First-principles data

[MACE-MPA-0 (machine-learned potential)] orthorhombic perovskite ScAlO3: energy relative to the R3 structure = -66.48 meV/atom
[MACE-MPA-0 (machine-learned potential)] tetragonal NaBiTi2O6 (space group No. 99): energy relative to the R3 structure = -3.44 meV/atom
[EAM (force field)] rhombohedral TiW (space group No. 166): energy relative to the R3 structure = -102.8 meV/atom
[DFT (PBE)] 2H-Si0.5Ge0.5 (remark: doubtful: it includes the strain energy of another functional's geometry): energy relative to the R3 structure = 4.66 meV/atom